Calculated properties

According to r2SCAN, Ge at the [001] Σ13 (320) symmetric tilt grain boundary in fcc Cu (area per solute atom of 0.69 nm²) (remark: not checked against measurements) has a FS segregation energy with the solute staying at the site exposed by cleavage, substitutional site in bulk Cu as zero (negative = bound) of -0.88 eV.